First-principles data

An ordered monolayer of the carboxylic acid C8H8O2 (R-COOH → RCOO* + H*, R = benzyl, H* on a surface anion) on bare (1̄11)-oriented monoclinic HfO₂ surface (Γ = 4.58 molecules nm⁻², 2/cell) was studied in rev-vdW-DF2 (remark: this kind of calculation missed its lab check; such changes were mostly too negative), where its Φ_coated − Φ_uncoated (step in E_vac at zero band bending) equals -0.93 eV. Within harmonic transition-state theory on rev-vdW-DF2, the reaction Ru(PhEt)(chd)* → Ru(cyclo[CH2CHCHCHCHCH])(PhEt)* + H* on Ru(10-15) precovered with 5.9 O per nm² (1.69 nm² cell, PhEt: ethylbenzene, chd: 1,3-cyclohexadiene) (remark: this method missed its lab check on clean surfaces' barriers; the layer rearranges into a higher form than its reference, and a lower one may exist; the search may have missed a lower arrangement of the layer; may be too fast, as any rise to the separated fragments isn't counted) is found to have a log₁₀ of the reaction probability per gas-surface collision at 300 °C, without blocking by the layer of 0.0. A Pt atom occupying a vanadium lattice site in VN in P6̄m2, #187 (chemical-potential range limited by precipitation of the pure elements or by vacancies forming spontaneously, without other compounds as competing phases) was studied in optB86b-vdW on r²SCAN geometries (remark: not checked against measurements), where its solution energy of Pt under V-rich conditions, relative to bulk Pt equals 6.10 eV and its solution energy of Pt under N-rich conditions, relative to bulk Pt equals 3.36 eV. Within r²SCAN+rVV10, the band of the symmetric In-C stretch of CH3 bonded to In (one mode per cell) at the reacting site after the step Hf-O-H* + InMe3 → Hf-O-InMe2* + CH4 (earlier: HfCl4 binds at O-H and loses Cl as HCl, then H2O replaces the grafted group's Cl with OH, releasing HCl (three times)) on α-cristobalite SiO2(101) with 4.9 single silanols per nm² (1.6 nm² cell) (remark: not checked against measurements; the product may have lower forms) is found to have a surface-normal component of the infrared intensity per cell of 0.1 km/mol. Within harmonic transition-state theory on optB88-vdW//rev-vdW-DF2, the loss of one O atom from adsorbed MoO₂F₂ to the Mo(110) surface, leaving MoOF₂* and O*, at a zinc precoverage of 14.3 atoms per nm² (surface cell area 1.12 nm²) (remark: the same calculation in rev-vdW-DF2 missed its lab check on clean surfaces' barriers; the barrier may be too high, as the path starts above the reactants' lowest state; may be too fast, as any rise to the separated fragments isn't counted) is found to have a log10 of the rate constant of the forward reaction in s⁻¹ at 200 °C of -1.9, a log10 of the rate constant of the forward reaction in s⁻¹ at 300 °C of 0.8, a log10 of the rate constant of the forward reaction in s⁻¹ at 400 °C of 2.7 and a log10 of the reactive sticking probability at 300 °C of -6.0. Within HSE06, an Ir atom occupying an Al lattice site in α-Al₂O₃ in R3̄c, #167 (charge +3, spin 3/2, about C3 symmetry, nucleus: O with 4 Al at 1.78 to 1.99 Å, 3.79 Å from the atom with the most spin, mean of 3 alike) is found to have an oxygen-17 hyperfine interaction tensor eigenvalue closest to zero of -0.25 MHz, an intermediate-magnitude principal value of the ¹⁷O hyperfine tensor of -0.31 MHz, a ¹⁷O HFC principal value Aii (greatest in magnitude) of -2.24 MHz and a core spin-polarisation contribution to A_iso(¹⁷O) of 0.42 MHz. Within PBEsol ΔSCF on r²SCAN+rVV10 geometries, an N atom (bonded to 2 C and Hf; one of 2 alike) of intact adsorbed Hf(NEtMe)4 on unpassivated silicon (100) in the p(2×2) tilted-dimer structure (adsorbate coverage of 0.42 per nm²) (remark: its lab check passed, but had no case like this) is found to have a N 1s binding energy (referenced to the vacuum level of the adsorbate-free surface, calibrated to one measured line) of 403.14 eV. Within r²SCAN+rVV10, acetic acid on the clean TiC(100) surface (adsorbed as the whole molecule, 0.82 per square nanometre) is found to have a slab deformation energy of 0.12 eV, a deformation energy of the adsorbate of 0.16 eV, an E_int between the deformed adsorbate and surface of -1.38 eV and a nonlocal correlation contribution to the adsorption energy (dispersion) of -0.24 eV. H at an interstitial site in low-density amorphous InGaZnO₄, ρ = 4.75 g cm⁻³ (168-atom supercell, sample 6) was studied in HSE06 (relaxed in HSE06) + transition-state theory with r²SCAN prefactors (remark: a learned potential made the glass; the activation energy is too high, to judge by measurements), where its log D (base 10, D in cm²/s) for the +1 charge state at 100 °C equals -20.2, its log D (base 10, D in cm²/s) for the +1 charge state at 200 °C equals -16.3 and its log D (base 10, D in cm²/s) for the +1 charge state at 300 °C equals -13.8. A Zn atom (bonded to 4 O at 1.92 to 2.11 Å) in indium zinc oxide (amorphous, 1 In per 2 Zn) (sample 3, generated by quenching, no defect introduced) was studied in HSE06 on r²SCAN geometries (remark: such values missed their lab check; a learned potential made the glass), where its C_Q (e²qQ/h) of ⁶⁷Zn equals -25.2 MHz. Within ωB97M-V/SMD//B3LYP-D4, the aqueous reaction HF + GeH(GeH3)(SiH3)2 → GeF(GeH3)(SiH3)2 + H2 (undissociated molecules at 1 mol/L in pure water, no explicit solvent) (remark: checked against only a few measurements; the continuum hydrates HF too weakly) is found to have a ΔG_rxn at 25 °C of -18.3 kJ/mol and a change in electronic energy on reaction of -12.4 kJ/mol. Within HSE06 ΔSCF on r²SCAN+rVV10 geometries, a C atom (bonded to 3 H and C; one of 4 alike) of intact adsorbed Hf(NEtMe)4 on hydroxylated monoclinic ZrO₂ (1̄11) facet with 4.5 μ-OH groups per nm² (adsorbate coverage of 0.75 per nm²) (remark: its lab check passed, but had no case like this; at best metastable, as a reacted form is lower; a bond of the surface opens) is found to have a C 1s binding energy (referenced to the vacuum level of the adsorbate-free surface, calibrated to one measured line) of 289.39 eV. Within TASK on r²SCAN geometries, InAlP2 (P-4m2) with O on 1.56% of the P sites (3.4×10²⁰ cm⁻³) (ordered alloy, periodic array of neutral dopants, at the undoped r2SCAN lattice, no spin-orbit coupling) (remark: not checked against measurements; other states lie between the host-like edges; the band edge that is followed isn't the host's outermost in this method) is found to have a computed Δ(EC − EV) on doping for the host-like band edges of 0.056 eV. the first intermediate on the O–O-bond-retaining H₂O₂ route for aqueous cleavage of the Sc–O bond of Sc(OH)₂(H₂O)–OSc(OH)₂(H₂O) (cluster model of Sc₂O₃) (3 further explicit waters, etchant at 1 mol/L, a path on which the metal first binds the new group; at this point: with the bond whole and a new group other than water on the metal) was studied in B3LYP-D4/C-PCM, where its Sc–O distance to the leaving group equals 2.103 Å. The complex formed by a Zr atom occupying a Ga lattice site and a missing Ga atom in monoclinic Ga₂O₃ (on Ga bonded to 4 O at 1.84 Å on average and Ga bonded to 4 O at 1.84 Å on average, magnetization 2 μB per cell at charge 0 and 1 μB per cell at charge -1) was studied in HSE06 (remark: it has rearranged away from the named sites; one charge is never the lowest (negative U); such values missed their lab check), where its lattice relaxation energy in charge state 0, starting from the relaxed structure of charge state -1 equals 1.27 eV, its Huang–Rhys factor S for relaxation in charge state 0 from the geometry of charge state -1 equals 33, its ħΩ (charge 0, 0/-1 configuration coordinate) equals 33 meV, its lattice relaxation energy in charge state -1, starting from the relaxed structure of charge state 0 equals 1.27 eV, its Huang–Rhys factor S for relaxation in charge state -1 from the geometry of charge state 0 equals 31 and its ħΩ (charge -1, 0/-1 configuration coordinate) equals 36 meV. Sn at the Σ7 (321)[-111] symmetric tilt grain boundary in fcc Rh (1.23 solute atoms per nm²) was studied in RPBE (remark: the same calculation in r2SCAN missed its lab check), where its ΔE_seg of the lowest-energy segregation site vs. the most stable bulk Rh site (negative = favourable) equals -0.30 eV.